Q: What does RPBE//r2SCAN+rVV10 give for the reaction O-Zr(C5H5)(NMe2)2* + NH3 → O-Zr(NH2)(NMe2)2* + CpH (co-reactant's ligand exchange; following O-H* + ZrCp(NMe2)3 → O-Zr(C5H5)(NMe2)2* + HNMe2; the grafted Zr is bonded to one O of the surface) on α-cristobalite SiO$_{2}$(101) with a single-silanol density of 4.9 nm⁻² (1.63 nm² supercell) (remark: r2SCAN+rVV10 missed its lab check on barriers; a barrierless path may exist; a higher saddle may lie on the way)?
A: The E(TS) − E(adsorbed reactants) is 1.44 eV, the saddle-point energy relative to the reactant asymptote is 1.20 eV, the reverse barrier from the adsorbed products is 0.54 eV and the largest energy rise from any state to any later state along the reaction coordinate, including product desorption is 1.44 eV.

Q: What does ωB97M-V with measured sublimation enthalpies give for the balanced reaction W(CH$_{3}$)$_{6}$(g) + 3 HCHO(g) ⟶ W(s) + 6 CH$_{4}$(g) + 3 CO(g) (remark: this method missed its lab check)?
A: The heat of reaction at 298 K (ΔH) is -7.54 eV.

Q: What does DFT-HSE06 give for $\mathrm{As_{i}}$ in MgZn$_{3}$Se$_{4}$ (P$\bar{4}$3m) (ordered alloy, chemical potentials referenced to the elemental phases) (remark: a lower state may be missing; not checked against measurements)?
A: The formation energy (E$_{F}$ = E$_{g}$/2) is 3.00 eV, the q minimizing the formation energy E$_{f}$(q) at E$_{F}$ = E$_{g}$/2 above the VBM is 1 e, the formation energy in the +1 charge state with the Fermi level at the valence band maximum is 1.68 eV and the formation energy in the -1 charge state with the Fermi level at the valence band maximum is 5.20 eV.

Task: estimate the r2SCAN+rVV10 result for the reaction Si-H + H2 → Si-H + H2 of one molecule with one Si-H bond in Si-rich a-SiN:H with 13 at.% H (Si$_{52}$N$_{56}$H$_{16}$ model) (averaged over 3 representative bonds) (remark: this method missed its lab check on reaction energies; the glass is a bond-switching model; an exchange, so it measures only a rearrangement of the glass).
Answer: overall reaction energy from the separated molecule and glass to the reacted glass and gaseous by-product (negative if exothermic) 0.00 eV

Task: estimate the harmonic transition-state theory on RPBE//rev-vdW-DF2 result for the surface reaction Al(CH$_{3}$)$_{3}$Cl(ads) + NiCl(ads) → Al(CH$_{3}$)$_{2}$Cl(ads) + Ni(CH$_{3}$)Cl(ads) on Ni(111) (remark: a bond is so stretched that an adsorbate may be little more than its pieces; the path may rise further; the path may not begin at the reactant's pose; only an estimate, as no saddle converged).
Answer: log10 of the forward reaction rate per site in s⁻¹ at unit coverages and 200 °C 8.8, log10 of the forward reaction rate per site in s⁻¹ at unit coverages and 300 °C 9.4 and log10 of the forward reaction rate per site in s⁻¹ at unit coverages and 400 °C 9.8

Q: What does DFT-r2SCAN give for Mo(110)/bcc-Ta(110) (coincidence interface, interfacial solute: Au) (most open Mo site substituted, 1 solute/0.63 nm², supercell of 9:8 surface cells, relative rotation 19.5°, strain in Ta 1.1% and 1.1%) (remark: not checked against measurements; an idealized interface, with no sites tried inside the Ta; an atom of the conductor has entered the other material)?
A: The segregation energy ΔE$_{seg}$ from a bulk Mo substitutional site (negative if bound) is -1.01 eV.

Task: estimate the transition-state theory on HSE06-D3(BJ)//r2SCAN+rVV10 result for the etch step (*N)SnF3 + HCl(g) → *NH + SnClF3(g) (HCl breaking the last Sn-N back bond; once the site has reacted with 2 HF; Sn in place of the reacting Si atom; the site also has a dative bond to *NH; the site also has a dative bond to *NH2) on β-Si$_{3}$N$_{4}$(0001) with surface group densities of 6.0 nm⁻² for NH$_{2}$ and 6.0 nm⁻² for NH (1.50 nm² surface cell) (remark: r2SCAN+rVV10 missed its lab check on barriers; a higher saddle may lie on the way; the products lie above the transition state; the saddle covers only a later part of the step).
Answer: log10 of the rate of passage through the TS in s⁻¹ per free site from the gas-phase reactant at 1 Torr and 250 °C -2.1 and log10 of the rate of passage through the TS in s⁻¹ per free site from the gas-phase reactant at 1 Torr and 600 °C -0.4

Task: estimate the DFT-r2SCAN result for AlN (P63mc) with Se on 6.25% of the N sites (3.0×10²¹ cm⁻³) (periodic array of neutral dopants, at the undoped r2SCAN lattice, no spin-orbit coupling) (remark: not checked against measurements; the structure may be peculiar to so small a cell).
Answer: calculated eigenvalue gap between occupied and empty bands of the doped system on the k-mesh used 1.139 eV

Q: What does HSE06+rVV10 on r2SCAN+rVV10 geometries give for lone vanadium adatom on suspended monolayer 1H-MoSe$_{2}$ with a molybdenum monovacancy (remark: not checked against measurements; a trap on the path costs more to leave; leaving the opening costs more; this method shows no barrier at that structure)?
A: The penetration barrier through the sheet from the landing site is -0.02 eV.

Q: What does PBE0-D3(BJ)/SMD//B3LYP-D4 give for the aqueous cleavage of the Si-O bond of Si(CH=CH2)(CH3)2-OSiH3 (a cluster model of a silylated oxide or low-k film) by water (neat H₂O, direct path not via an adduct, 3 added explicit H₂O) (remark: this method missed its lab check)?
A: The effective activation Gibbs energy at 25 °C (maximum rise above the lowest preceding minimum, reactants included) is 134.8 kJ mol⁻¹ and the log10 of the Eyring rate constant per bond (s⁻¹) in pure water at 25 °C is -10.8.

Q: What does DFT-HSE06 give for the oxygen vacancy with an added nitrogen atom near the interface of monoclinic HfO$_{2}$(001) deposited on amorphous SiO$_{2}$ (0.6 Å from interface 1 on the amorphous SiO$_{2}$ side) (remark: one site in one model; this method missed its lab check)?
A: The isotropic HFCC (14N) of the atom with the largest spin population, charge state 0 is 21.7 MHz.

Q: What does r2SCAN with half a core hole give for an O atom (neighbours Ga at 1.82 Å (which has 4 O), In at 2.12 Å (6 O), In at 2.20 Å (6 O)) in a-In-Ga-O (cation ratio In:Ga = 1:5) (pristine, quenched model 7, 1 eV broadening, energies calibrated against the measured ZnO peak) (remark: not checked against measurements; a learned potential made the glass)?
A: The maximum cross-section σ$_{max}$ of the 1st of 4 O K-edge absorption peaks is 0.95 Mb, the maximum cross-section σ$_{max}$ of O K-edge absorption peak 2 of 4 is 1.03 Mb, the absolute height of the 3rd of 4 oxygen K-edge absorption peaks is 0.96 Mb and the σ$_{abs}$ at the 4th of 4 O K-edge maxima is 0.48 Mb.

Q: What does DFT-PBEsol give for the band of the O-H stretch of OH bonded to Hf (one mode per cell) at the reacting site before the step O-H* + Si2Cl6 → O-Si(SiCl3)Cl2* + HCl (SiCl3 = trichlorosilyl) on hydroxylated ($\bar{1}$11) surface of monoclinic HfO$_{2}$ with 2.3 terminal OH/nm² and 2.3 bridging OH/nm² (cell area 1.3 nm²) (remark: not checked against measurements; rough, from few k-points)?
A: The integrated IR absorption intensity per cell, summed over both in-plane polarisations is 9.9 km/mol.

Q: What does RPBE//r2SCAN+rVV10 give for the reaction O-H* + Nb(OEt)5 → O-Nb(OEt)4* + EtOH (first ligand exchange) on hydroxylated α-Al$_{2}$O$_{3}$(0001) slab carrying 15.3 bridging OH groups per square nanometre (1.37 nm² supercell) (remark: r2SCAN+rVV10 missed its lab check on barriers; the path ends above the lowest product, and the step's own rise may be far lower)?
A: The largest energy rise from any state to any later state along the reaction coordinate, including product desorption is 1.17 eV.

Q: What does DFT (LDA) give for Pca2₁ Hf$_{0.25}$Zr$_{0.75}$O$_{2}$ with 6.25% La on cation sites, compensated by vacancies on 1.56% of O sites (σ = 0, Zr$_{23}$Hf$_{7}$La$_{2}$O$_{63}$ SQS (one configuration), homogeneous P reversal through P4_2/nmc) (remark: not checked against measurements)?
A: The polarization switching barrier is 45.6 meV per formula unit, the total energy change on polarization reversal with the dopant configuration frozen is 37.6 meV per formula unit and the P$_{sp}$ (half the switching charge along c) is 48.4 μC/cm2.

Task: estimate the BEEF-vdW on rev-vdW-DF2 geometries result for an ordered monolayer of the thiol C4H10S (R-SH → RS* + ½ H2, R = butyl) on bare TiC(100) surface (molecules packed at 5.36 per nm², 1 to a cell) (remark: not checked against measurements).
Answer: energy change per molecule on reaction of the gas with the uncoated surface (negative if energy is released) -0.51 eV and bare-surface work function Φ$_{0}$ 4.64 eV

Q: What does HSE06 on r2SCAN geometries give for an O atom (bonded to 2 Ga; 2.80 Å from the defect) at an O vacancy with one H 2.2 Å away (charge -1; as H on metal; the missing O was bonded to 1 Ga and 3 Zn; the metals nearest to the vacant site are Ga at 1.5 Å, Zn at 1.7 Å, Zn at 1.8 Å, Zn at 2.0 Å and Ga at 3.3 Å) in a-Ga-Zn-O (cation ratio Ga:Zn = 1:1) (remark: such values missed their lab check; a learned potential made the glass; metals trap two of the electrons; the sign means little, as η is near 1)?
A: The electric quadrupole coupling constant C_Q of the O-17 nucleus is 4.39 MHz.

Task: estimate the r2SCAN+rVV10 result for W-substitutional Lu in freestanding ML 2H-WS$_{2}$ (remark: a further charge may be stable).
Answer: stable defect charge q (E$_{F}$ = midgap) -1 e

Task: estimate the rev-vdW-DF2 result for a bilayer of α-In2Se3-type Al2Te3 (fourfold side down) in AbBcA CaAbC stacking (stacking order: bottom → top, anions: uppercase) (remark: not checked against measurements; rough, as the gap is nearly or fully closed).
Answer: VBM relative to the vacuum level above -5.706 eV and CBM energy referenced to the top-surface vacuum level -5.688 eV

Q: What does r2SCAN+rVV10//rev-vdW-DF2 give for the reaction Pt(MeCp)(CH3)3(g) + 26 O3(g) → Pt(s) + 9 CO2(g) + 26 O2(g) + 8 H2O(g) (remark: this method missed its lab check, putting depositions too far uphill)?
A: The reaction energy without zero-point or thermal corrections is -101.38 eV, the ΔG at 200 °C with each gas at 1 bar is -111.70 eV, the ΔG at 300 °C with each gas at 1 bar is -113.95 eV and the ΔG at 400 °C with each gas at 1 bar is -116.15 eV.

Q: What does r2SCAN on rescaled PBEsol geometries give for an unsupported (111) film with a thickness of 3 nm, made of cobalt metal (Co) (Fm$\bar{3}$m) (15-layer slab)?
A: The density of states at the Fermi level is 0.659 states/(eV atom).

Task: estimate the DFT-HSE06 result for a nearest-neighbor $\mathrm{H_{i}}$–$\mathrm{Ta_{Zr}}$ pair in monoclinic zirconium oxide (charge -1, spin 1/2, about C1 symmetry, nucleus: O with 3 Zr at 2.09 to 2.25 Å, 1 H at 2.17 Å and 1 Ta at 2.17 Å, 2.17 Å from the atom with the most spin).
Answer: smallest-magnitude principal value of the ¹⁷O hyperfine tensor -2.92 MHz, ¹⁷O principal hyperfine coupling constant (middle by magnitude) 5.42 MHz, principal component of A(¹⁷O) with the largest absolute value 7.17 MHz and A$_{iso}$^core(¹⁷O) 0.97 MHz

Q: What does HSE06 on r2SCAN geometries give for an O atom (bonded to 3 Zn; to 1 Ga and 3 Zn without the defect; 3.31 Å from the defect) at interstitial H (charge -1; as a hydroxyl; nearest metals Ga at 2.3 Å, Zn at 2.6 Å, In at 2.7 Å, Ga at 2.8 Å and In at 2.8 Å) in amorphous multicomponent oxide with In, Ga and Zn cations in a mole ratio of 3:1:2 (remark: such values missed their lab check; a learned potential made the glass; it may ionize in a larger cell; metals trap two of the electrons, and in HSE06 such forms are almost never as stable as charge +1)?
A: The electric quadrupole coupling constant C_Q of the O-17 nucleus is -3.42 MHz.

Task: estimate the DFT-r2SCAN result for a nearest-neighbor $\mathrm{Ga_{i}}$–$\mathrm{Mg_{Ga}}$ pair in β-gallia (lowest formation energy configuration for each q) (remark: not checked against measurements).
Answer: relaxation volume in charge state 0 23.8 Å^3, slope of the defect formation energy versus biaxial strain in the (001) plane (tensile positive) for charge state 0 -143 meV/% and slope of defect formation energy vs. axial tensile strain, uniaxial stress in the [100] direction, q = 0 -98 meV/%